When antimony diffusion via vacancies in CuAl2 in I4/mcm, No. 140 (on Al's site, paired with a vacancy of Al) is calculated with DFT (r2SCAN), the magnetic moment of the antimony atom in the minimum-energy configuration is 0 μB, the defect relaxation volume in the ground state is 5.6 Å3, the shortest Sb-Cu distance in the lowest-energy state is 2.58 Å and the shortest Sb-Al distance in the lowest-energy state is 2.77 Å.